DFT results

| Compound | Symmetry | Method | Remark | E_form [eV per atom] |
|---|---|---|---|---|
| TaCoTi | P3m1 | AM05 | doubtful: it includes the strain energy of another functional's geometry | 0.04 |